Compound	Space group	Method	Compression modulus [GPa]
Cd₂PbRb₂Te₄	C2/m, no. 12	PET-MAD-S 1.6 (machine-learned potential)	19
Ga5AsSb4	Imm2	GGA-PBEsol	54
HgLiNaF₆	P312, no. 149	PET-MAD-S 1.6 (machine-learned potential)	33
Pd₂CoFe₃	P4/mmm, no. 123	GGA-PBEsol	199
Y₃As₂Bi	P-3m1, no. 164	HSE06	73
Ru₂SrAs₂	I4/mmm, no. 139	GGA-PBEsol	81
Ni₅CoPtFe	P4/mmm, no. 123	SevenNet-0 (machine-learned potential)	213
C₂FNO	P-1, no. 2	rVV10	8
Pd2CuAl3	P-3m1	GGA-PBEsol	159
Sc2Ge2Se7	C2/m	MACE-MPA-0 (machine-learned potential)	39
AlGaB₂N₄	Amm2, no. 38	MACE-MPA-0+D3(BJ) (machine-learned potential)	232
Cu2AgAl3O6	C2/m	GGA-PBEsol	177